First-principles data

a fit to the RPA's screening (on r2SCAN's bands) predicts that monoclinic GeSiB5 (space group #5) has an inverse screening length μ of 1.37 Å⁻¹.